Computed values

## Li<sub>4</sub>Cr<sub>3</sub>Nb<sub>2</sub>V<sub>3</sub>O<sub>16</sub> in Cm
r2SCAN+U results
net magnetic moment μ: 0.0 μB/atom

## Hf<sub>2</sub>CuSi<sub>3</sub> in Imma
DFT (r2SCAN) results
net magnetic moment μ: 0.0 μB/atom

## alumina in P4/m
DFT (r2SCAN) results
net magnetic moment μ: 0.0 μB/atom

## NaBiCu2F8 in I422
r2SCAN+U results
net magnetic moment μ: 0.0 μB/atom

## SrTcO<sub>3</sub> in Cmc2<sub>1</sub>
DFT (r2SCAN) results
net magnetic moment μ: 0.0 μB/atom

## SnVO<sub>3</sub>F in Pca2<sub>1</sub>
r2SCAN+rVV10 results
remark: the magnetic order is undecided
net magnetic moment μ: 0.3 μB/atom

## ruthenium trioxide in Pnma
r2SCAN+rVV10 results
net magnetic moment μ: 0.0 μB/atom

## Be(NO<sub>3</sub>)F in R32
r2SCAN+rVV10 results
net magnetic moment μ: 0.0 μB/atom

## Ru<sub>2</sub>IrO<sub>7</sub> in C2/c
r2SCAN+rVV10 results
net magnetic moment μ: 0.0 μB/atom

## TiAu<sub>6</sub> in P4/n
DFT (r2SCAN) results
remark: the magnetic order is undecided
net magnetic moment μ: 0.0 μB/atom

## Ta<sub>2</sub>VMnFe<sub>2</sub>Sb<sub>3</sub> in P3m1
DFT (r2SCAN) results
remark: the magnetic order is undecided
net magnetic moment μ: 0.1 μB/atom

## Li<sub>2</sub>Fe<sub>3</sub>O<sub>5</sub> in Cmcm
r2SCAN+U results
net magnetic moment μ: 0.0 μB/atom